Simulation summary

Calculations on monolayer H-WTe2 on a polar monolayer of α-In2Se3-type Ga2S3 (1×1 on 1×1 cells, the polar layer strained to fit, the polar layer's dipole towards H-WTe2, which lies on its fourfold side) with rev-vdW-DF2 (remark: not checked against measurements; sensitive to the choice of valence shells) yield a binding energy between the layers of 19.66 meV/Å^2 and an interlayer gap Δz between the interfacial atomic planes of 3.290 Å. Calculations on a slab model of the tetragonal HfO<sub>2</sub> (101) surface (P42/nmc, free-standing, 8 cation layers) (indexed in a 3.6 × 3.6 × 5.2 Å basis, double-sided H<sub>2</sub>O adsorption, 4 per side per 45 Å² cell) with PBEsol on r2SCAN+rVV10 geometries (remark: the same calculation in r2SCAN+rVV10 missed its lab check; it may have no barrier to the lower form; only metastable) yield a surface energy σ (mean of both faces, relative to the crystal and free H2O at 0 K) of -0.3 J/m² and a mean H<sub>2</sub>O uptake energy per molecule, relative to the adsorbate-free film (negative if downhill) of -1.104 eV. With PBEsol at r2SCAN's lattice, we obtain for a F<sub>i</sub>-Vac<sub>Si</sub> pair in 4H-carborundum [P6<sub>3</sub>mc, No. 186] (4H polytype, charge state -3, point group Cs) a F-C bond distance at the defect site of 1.408 Å. With HSE06-D3(BJ)//r2SCAN+rVV10, we obtain for the reaction Al(OCH3)* + 2 F* → Al vacancy + AlF2(OCH3)(g) at a top Al atom (originally bonded to 3 F and 3 O) on fluorinated α-Al2O3(0001), with 10.2 F per nm² (in a rebuilt form of the surface, 1.37 nm² cell) (remark: not checked against measurements; the surface has many rebuilt forms, and lower ones may exist) a ΔE<sub>des</sub> of the etch product of 5.60 eV. With PBEsol, we obtain for the band of the torsion of OH bonded to Si (mixed with the bend of OH bonded to Si; one mode per cell) at the reacting site after the step O-HfI3* + NH3 → O-HfI2(NH2)* + HI (earlier: HfI4 binds at O-H and loses I as HI) on hydroxylated (101) face of α-cristobalite SiO<sub>2</sub> with 4.9 OH nm⁻² present as single silanols (cell area 1.6 nm²) (remark: not checked against measurements; another conformer than in r2SCAN+rVV10; the product may have lower forms) an I<sub>IR</sub> per cell (E ⊥ surface) of 0.5 km/mol. Calculations on an added rhodium atom in amorphous SiOₓ at x = 1.75 (+1 charge state, average over supercells) with HSE06 on r2SCAN geometries (remark: not checked against measurements; the glass is a bond-switching model; an electronic state is unsure) yield a migration barrier over 10 Å from the lowest-energy site of 2.85 eV. Calculations on a Zn<sub>Al</sub>-S<sub>N</sub> pair in w-aluminium nitride (charge 0, atom: Zn with 3 N at 1.97 to 1.98 Å and 1 S at 2.25 Å, part of the defect) with PBEsol ΔSCF on r2SCAN geometries (remark: such values missed their lab check, which had only other elements) yield a Zn 2p BE shift referenced to the zinc-on-aluminum defect with charge -1 of 0.86 eV. Calculations on the fragmentation of surface-bound Mo(cyclo[CCHCHCHCHCH])(C<sub>6</sub>H<sub>6</sub>) into Mo(C<sub>6</sub>H<sub>6</sub>) and cyclo[CCHCHCHCHCH] adsorbates on silicon-terminated Mo<sub>5</sub>Si<sub>3</sub>(110) with r2SCAN+rVV10//rev-vdW-DF2 (remark: the same calculation in rev-vdW-DF2 missed its lab check) yield an activation energy from the adsorbed reactant of 0.78 eV. Calculations on the reaction Ti(C6H6)2* → Ti(cyclo[CCHCHCHCHCH])(C6H6)* + H* on Si/Ti-terminated C54-TiSi2(131) (axes a < b < c) with r2SCAN+rVV10//rev-vdW-DF2 (remark: the same calculation in rev-vdW-DF2 missed its lab check; the barrier may be too low, as DFT didn't follow the whole path) yield an activation energy from the adsorbed reactant of 0.60 eV and an E<sub>TS</sub> relative to the gas-phase reactant of -0.88 eV. Calculations on an ordered monolayer of the thiol C10H5F17S (R-SH → RS* + ½ H2, R = 1H,1H,2H,2H-perfluorodecyl) on pristine (110) face of NiAl with r2SCAN+rVV10 on rev-vdW-DF2 geometries (remark: this kind of calculation missed its lab check) yield a most favourable monolayer density in terms of energy per molecule (of 2.47, 2.89 and 3.46) of 3.46 molecules/nm². With rev-vdW-DF2//r2SCAN+rVV10, we obtain for the reaction SbCl3(g) → SbCl2* + Cl* (dissociative adsorption) at neighbouring atoms of two dimers in one row (bare Si and bare Si) on otherwise H-covered Si(001)-2×1 (2.36 nm² cell) (remark: not checked against measurements) a reaction energy with the separated reactants as the zero of energy, to the product of -2.94 eV. With transition-state theory on RPBE//r2SCAN+rVV10, we obtain for the reaction N-H* + TiCl4 → N-TiCl3* + HCl (first ligand exchange) on GaN(10-10) with every surface Ga capped by one NH<sub>2</sub> and every surface N by one H (0.99 nm² supercell) (remark: r2SCAN+rVV10 missed its lab check on barriers; a higher saddle may lie on the way; this method's largest rise lies between other states) a log10 surface reaction rate constant (s⁻¹, from the adsorbed state, 100 °C) of 3.7, a log10 surface reaction rate constant (s⁻¹, from the adsorbed state, 200 °C) of 5.5, a log10 surface reaction rate constant (s⁻¹, from the adsorbed state, 300 °C) of 6.7 and a log10 surface reaction rate constant (s⁻¹, from the adsorbed state, 400 °C) of 7.5. Calculations on a bilayer of GaSe-type GaInTe2 (Te-In-Ga-Te from the bottom) on GaSe-type GaInTe2 (Te-Ga-In-Te from the bottom) in AbbA BaaB stacking (stacking listed bottom to top, anions in uppercase) with optB86b-vdW (remark: not checked against measurements; sensitive to the choice of valence shells) yield an interlayer gap Δz between the interfacial atomic planes of 3.327 Å. Calculations on Co<sub>La</sub> in hexagonal lanthanum sesquioxide [P-3m1, No. 164] (spin state with total moment 3 μB for defect charge -1 and 2 μB for defect charge -2, metastable form of the defect at charge -2) with HISS (remark: it has rearranged away from the named sites; from an extrapolated curve; such values missed their lab check) yield a relaxation energy in charge state -2, from the equilibrium geometry of charge state -1 of 1.53 eV. Calculations on a shorted capacitor of wurtzite Al0.67Sc0.33N (0001) between Mo(110) electrodes (8 cation planes thick, ordered alloy with zigzag chains of the rarer cation, bcc Mo strained to fit the film, abrupt single-domain model, polarized from bottom to top, with one N moved from the film's outermost layer into the electrode at the bottom interface, one per 83 Å², neutral cell, planes counted from the interface that the polarization points away from) with r2SCAN+rVV10 (remark: not checked against measurements) yield a mean Bader charge per cation in cation plane 1 of 2.07 e, a mean Bader charge per cation in cation plane 2 of 2.23 e, a mean Bader charge per cation in cation plane 3 of 2.23 e, a mean Bader charge per cation in cation plane 4 of 2.22 e, a mean Bader charge per cation in cation plane 5 of 2.23 e and a mean Bader charge per cation in cation plane 6 of 2.23 e. With G0W0@ωB97X-D3(BJ)//ωB97X-D3(BJ), we obtain for gaseous Ni(NMe2)2 (name: bis(dimethylamido)nickel) (remark: not checked against measurements; a ground state's spin is unsure) an ionisation energy of occupied level 13, counted from the highest, degenerate levels grouped of 12.2 eV, an ionisation energy of occupied level 14, counted from the highest, degenerate levels grouped of 12.9 eV, an ionisation energy of occupied level 15, counted from the highest, degenerate levels grouped of 12.9 eV, an ionisation energy of occupied level 16, counted from the highest, degenerate levels grouped of 12.9 eV, an ionisation energy of occupied level 17, counted from the highest, degenerate levels grouped of 13.2 eV and an ionisation energy of occupied level 18, counted from the highest, degenerate levels grouped of 13.5 eV. With harmonic transition-state theory on rev-vdW-DF2, we obtain for the elementary step HCHO(ad) → HCO(ad) + H(ad) on acac-modified Ru(0001) (ligand density 2.5 nm⁻²) (1.59 nm² cell, acac: acetylacetonate) (remark: this method missed its lab check on clean surfaces' barriers; an adsorbed state may be short-lived) a log10 of the reverse rate constant in s⁻¹ at 300 °C, per site at unit coverages of 5.4. Calculations on the ligand transfer Cl* + Hdmae → dmae* + HCl (dmae = 2-dimethylaminoethoxide), which hands dmae to a top Mg atom (originally bonded to 5 Cl) on MgCl2(10-14) (1.56 nm² cell) with ωB97M-V//r2SCAN+rVV10 (remark: not checked against measurements) yield an E<sub>ads</sub> of the reactant prior to reaction (more negative = stronger binding) of -1.62 eV, a reaction energy with products still adsorbed, relative to the separated reactants of -0.77 eV and an energy of the separated products relative to the separated reactants, in the most stable surface configuration found of -0.78 eV. With PBEsol ΔSCF on r2SCAN+rVV10 geometries, we obtain for a surface Mo atom (bonded to 10 Mo, and to 2 C of the adsorbate; 0.1 Å above the adsorbate-free surface's top heavy atom) beside intact adsorbed 2,2,6,6-tetramethyl-3,5-heptanedione (enol) on pristine molybdenum (110) substrate (adsorbate coverage of 0.65 per nm²) (remark: its lab check passed, but had no case like this) a binding energy of the Mo 3d5/2 photoemission line (zero at the Fermi level, calibrated using one measured line) of 227.63 eV and a Mo 3d5/2 chemical shift referenced to the substrate's own Mo 3d5/2 line of -0.26 eV. With r2SCAN+rVV10, we obtain for the reaction Si-N + H2 → Si-H + H-N of one molecule with one Si-N bond in a-SiCN:H with 21 at.% H (modeled as Si<sub>46</sub>N<sub>32</sub>C<sub>26</sub>H<sub>28</sub>) (at one 1.87 Å bond picked for a low transition state, with the attacked Si bonded to 3 N and 1 C, and the leaving N to 3 Si at angles of 108° and 133° to the bond, at the transition state) (remark: the glass is a bond-switching model) an imaginary vibrational frequency with the remaining glass atoms frozen of 600 cm^-1, a Si···N separation of the attacked centre and the leaving atom of 2.24 Å, an internuclear distance r between the target silicon and the molecule's hydrogen atom that attacks it of 1.75 Å, a distance d(H–H) between the molecule's attacking atom and the atom being transferred of 0.86 Å and a distance between the leaving N and the transferred H of 1.56 Å. With optB88-vdW on rev-vdW-DF2 geometries, we obtain for an ordered monolayer of the thiol C6H6S (R-SH → RS* + ½ H2, R = phenyl) on pristine (100) face of ZrN (molecular coverage 3.82 nm⁻², 2 per periodic cell) (remark: not checked against measurements; noisy by about 0.05 eV) a work function Φ of the uncoated substrate of 2.71 eV. Calculations on SiGe:V (F-43m, N_V = 7.3×10²⁰ cm⁻³, 3.12% of Si sites) (ordered alloy, neutral dopants in a periodic supercell, undoped r2SCAN lattice parameters, without SOC) with LAK on r2SCAN geometries (remark: not checked against measurements) yield an E<sub>V</sub> − E<sub>F</sub> of 0.178 eV and a Fermi level position below the conduction band minimum of 1.372 eV. With DD-PBE0 on HSE06 geometries, we obtain for a Ti<sub>Si</sub>-Si<sub>N</sub> pair in beta-trisilicon tetranitride (charge +3, spin 1, on the N site with 3 Si at a mean 1.74 Å, about Cs symmetry, nucleus: Si with 4 N at 1.67 to 1.88 Å and 1 Si at 2.50 Å, 2.95 Å from the atom with the most spin) (remark: the isotropic part lacks core polarization) an isotropic part of the ²⁹Si hyperfine tensor of -3.77 MHz and a ²⁹Si anisotropic hyperfine parameter b (with A∥ = a + 2b) of -0.42 MHz. With r2SCAN, we obtain for a Zn atom (bonded to 4 O; 3.20 Å from the defect) at an O vacancy (charge 0; the missing O was bonded to 2 In and 1 Zn; nearest metals Zn at 1.2 Å, In at 1.9 Å, In at 2.1 Å, Zn at 3.2 Å and Zn at 3.4 Å) in a-InZnO (In:Zn = 1:3) (remark: not checked against measurements; a learned potential made the glass; with the core hole its sign may differ) a Zn 1s binding energy shift in the initial-state approximation, relative to the Zn mean in the pristine film of 0.12 eV and a Zn 1s binding energy shift without final-state effects, relative to the same atom in the absence of the defect of 0.09 eV.